Calculated properties

crystal & case & theory & remark & result \\
\hline
TiHNF(a) → TiHF(a) + N(a) step on the TiN(100) slab with a terminating layer of N and Ti atoms & - & harmonic transition-state theory on rev-vdW-DF2 & this method missed its lab check on barriers & log10 of the forward rate constant in s⁻¹ (200 °C) -18.2; log10 of the forward rate constant in s⁻¹ (300 °C) -12.7; log10 of the forward rate constant in s⁻¹ (400 °C) -8.9; log10 of the backward rate constant in s⁻¹ (300 °C, per site at unit coverages) 11.4 \\
the reaction Cu(acac)2* → Cu(acac)* + acac* on Cu(111) & acac: acetylacetonate & harmonic transition-state theory on r2SCAN+rVV10//rev-vdW-DF2 & the same calculation in rev-vdW-DF2 missed its lab check on barriers & log10 of the forward rate constant in s⁻¹ (200 °C) 11.4; log10 of the forward rate constant in s⁻¹ (300 °C) 11.7; log10 of the forward rate constant in s⁻¹ (400 °C) 11.8; log10 of the backward rate constant in s⁻¹ (300 °C, per site at unit coverages) 11.0; log10 of the reaction probability per collision from the gas (300 °C) 0.0 \\
the reaction CH3N(CH2)CH2CN(CH3)CH3* → CH3N(CH)CH2CN(CH3)CH3* + H* on Co(0001) & - & harmonic transition-state theory on optB88-vdW//rev-vdW-DF2 & the same calculation in rev-vdW-DF2 missed its lab check on barriers & log10 of the forward rate constant in s⁻¹ (200 °C) 9.8; log10 of the forward rate constant in s⁻¹ (300 °C) 10.3; log10 of the forward rate constant in s⁻¹ (400 °C) 10.7; log10 of the backward rate constant in s⁻¹ (300 °C, per site at unit coverages) 8.7 \\
the reaction H2O* → OH* + H* on Rh(211) & - & harmonic transition-state theory on rev-vdW-DF2 & this method missed its lab check on barriers & log10 of the forward rate constant in s⁻¹ (200 °C) 7.2; log10 of the forward rate constant in s⁻¹ (300 °C) 8.0; log10 of the forward rate constant in s⁻¹ (400 °C) 8.6; log10 of the backward rate constant in s⁻¹ (300 °C, per site at unit coverages) 4.1; log10 of the reaction probability per collision from the gas (300 °C) -1.3 \\
formation of Mo(acac)* and O* from MoO(acac)* on the Mo(110) facet & acac: acetylacetonate & harmonic transition-state theory on RPBE//rev-vdW-DF2 & the barrier may be far too high, as the path may not begin at the reactant's lowest pose & log10 of the forward rate constant in s⁻¹ (200 °C) 2.4; log10 of the forward rate constant in s⁻¹ (300 °C) 4.2; log10 of the forward rate constant in s⁻¹ (400 °C) 5.5; log10 of the backward rate constant in s⁻¹ (300 °C, per site at unit coverages) 5.2 \\
Al(CH₃)ClI* → Al(CH₃)I* + Cl* on the Al-terminated Al₃Ta(110) surface & - & harmonic transition-state theory on r2SCAN+rVV10//rev-vdW-DF2 & the same calculation in rev-vdW-DF2 missed its lab check on barriers; no saddle was found on the path & log10 of the forward rate constant in s⁻¹ (200 °C) 8.3; log10 of the forward rate constant in s⁻¹ (300 °C) 9.3; log10 of the forward rate constant in s⁻¹ (400 °C) 10.0; log10 of the reaction probability per collision from the gas (300 °C) 0.0 \\
reaction Co(acac)3* + H* → Co(acac)2* + Hacac* on Si-terminated CoSi2(111) & Hacac: acetylacetone (enol), acac: acetylacetonate & harmonic transition-state theory on optB88-vdW//rev-vdW-DF2 & the same calculation in rev-vdW-DF2 missed its lab check on barriers; the path may rise further; only an estimate, as no saddle converged & log10 of the forward rate constant in s⁻¹ (200 °C, per site at unit coverages) 5.8; log10 of the forward rate constant in s⁻¹ (300 °C, per site at unit coverages) 7.4; log10 of the forward rate constant in s⁻¹ (400 °C, per site at unit coverages) 8.4; log10 of the backward rate constant in s⁻¹ (300 °C, per site at unit coverages) 3.9 \\
SiH₂Cl* → SiHCl* + H* on the Si-terminated Mo₃Si(110) surface & - & harmonic transition-state theory on RPBE//rev-vdW-DF2 & - & log10 of the forward rate constant in s⁻¹ (200 °C) 11.6; log10 of the forward rate constant in s⁻¹ (300 °C) 11.9; log10 of the forward rate constant in s⁻¹ (400 °C) 12.1; log10 of the backward rate constant in s⁻¹ (300 °C, per site at unit coverages) 13.1 \\
*CH₃CH(CH₃)NCHCNCH(CH₃)CH₃ → *CH₃CH(CH₃)NCCHNC(CH₃)CH₃ + *H on the Co/Si-terminated CoSi(100) facet & - & harmonic transition-state theory on optB88-vdW//rev-vdW-DF2 & the same calculation in rev-vdW-DF2 missed its lab check on barriers & log10 of the forward rate constant in s⁻¹ (200 °C) 3.6; log10 of the forward rate constant in s⁻¹ (300 °C) 5.1; log10 of the forward rate constant in s⁻¹ (400 °C) 6.2; log10 of the backward rate constant in s⁻¹ (300 °C, per site at unit coverages) 9.3 \\
dissociation of an adsorbed C6 chain into CCCCC* and C* on the Si-terminated NiSi₂(111) surface & chain-C6: a chain of bare carbon atoms & harmonic transition-state theory on rev-vdW-DF2 & this method missed its lab check on barriers; the surface itself rearranges; no saddle, and the path may rise further & log10 of the forward rate constant in s⁻¹ (200 °C) -4.7; log10 of the forward rate constant in s⁻¹ (300 °C) -1.1; log10 of the forward rate constant in s⁻¹ (400 °C) 1.4; log10 of the backward rate constant in s⁻¹ (300 °C, per site at unit coverages) 13.1 \\
the reaction CN* → C* + N* on Si-terminated hexagonal MoSi2(10-11) & - & harmonic transition-state theory on RPBE//rev-vdW-DF2 & the surface itself rearranges; a much lower path may exist & log10 of the forward rate constant in s⁻¹ (200 °C) -8.8; log10 of the forward rate constant in s⁻¹ (300 °C) -5.0; log10 of the forward rate constant in s⁻¹ (400 °C) -2.4 \\
CH₃OH* → CH₃O* + H* on the Si-terminated NbSi₂(10-12) surface & - & harmonic transition-state theory on RPBE//rev-vdW-DF2 & - & log10 of the forward rate constant in s⁻¹ (200 °C) 7.6; log10 of the forward rate constant in s⁻¹ (300 °C) 8.4; log10 of the forward rate constant in s⁻¹ (400 °C) 9.0; log10 of the backward rate constant in s⁻¹ (300 °C, per site at unit coverages) -1.3; log10 of the reaction probability per collision from the gas (300 °C) -7.6 \\